DFT results

evGW0@PBEsol predicts that Cd6ZrO8 (space group Fm-3m) (at 2 GPa) has a theoretical smallest direct gap of 1.115 eV.
vdW-DF-cx predicts that orthorhombic ordered CdS₀.₂₅Se₀.₅Te₀.₂₅ (space group Amm2) has a theoretical smallest direct gap of 0.209 eV.
HSE06 hybrid DFT predicts that monoclinic K₂PbCl₄ (space group C2/m) (under biaxial strain of +1.6% in the (001) plane) has a theoretical smallest direct gap of 4.397 eV, an energy relative to the unstrained cell of 0.995 meV/atom and a mean in-plane stress, positive in tension of 0.417 GPa.
r²SCANh gives trigonal ordered GaP₀.₅As₀.₂₅Sb₀.₂₅ (space group P3m1) a theoretical smallest direct gap of 0.418 eV.
HSE06 hybrid DFT gives tetragonal Cs₂InCl₅ (space group P4/mmm) (+0.5% uniaxial deformation along [100]) a theoretical smallest direct gap of 4.411 eV, an energy relative to the unstrained cell of 0.049 meV/atom and a uniaxial stress, positive in tension of 0.079 GPa.
DSH predicts that rhombohedral MgSc₂SiS₆ (space group R-3) has a theoretical smallest direct gap of 2.549 eV.
HSE06 hybrid DFT predicts that hexagonal Bi₂Si₃O₉ (space group P6₃/m) (under biaxial strain of -1.5% in the (10-10) plane) has a theoretical smallest direct gap of 4.996 eV.
TASK predicts that orthorhombic Au₂HgSiS₂Se₂ (space group Fmm2) has a theoretical smallest direct gap of 0.336 eV.
HSE06 hybrid DFT gives 84R-SiC (space group R3m) a theoretical smallest direct gap of 4.089 eV. As measured, SiC (3C, F-43m) has a smallest direct gap of 6.0 eV (298 K).
HSE06+D3 gives rhombohedral C₃H₁₂TlN (space group R3m) (P = 3 GPa) a theoretical smallest direct gap of 5.960 eV and a hole mass (harmonic mean over directions) of 1.060 m_e.
GW (G0W0 from PBE) gives CsPbBr3 (space group R-3c) a theoretical smallest direct gap of 3.142 eV.
HSE06 hybrid DFT predicts that tetragonal Ga₂Al₃N₄P (space group I-4m2) has a theoretical smallest direct gap of 1.414 eV.
HSE06+D3(BJ) gives orthorhombic CF₃I (space group Cmce) (P = 0.5 GPa) a theoretical smallest direct gap of 4.746 eV and a hole mass (harmonic mean over directions) of 1.674 m_e.
HSE06 hybrid DFT gives rhombohedral In₂Al₃NP₄ (space group R3m) a theoretical smallest direct gap of 0.461 eV.
evGW0@r²SCAN predicts that AgAl3In2Se8 (space group P-4) has a theoretical smallest direct gap of 2.297 eV and a median energy of the optical transitions of 6.717 eV.
HSE06 hybrid DFT gives triclinic ordered AgZnAl₀.₅Ga₀.₅Se₃ (space group P1) a theoretical smallest direct gap of 1.373 eV, a shear modulus (Hill average) of 22.43 GPa, a Young's modulus (Hill average) of 59.50 GPa, a Poisson's ratio (Hill average) of 0.326, a longitudinal speed of sound in a polycrystal of 4.088 km/s and a transverse speed of sound in a polycrystal of 2.077 km/s.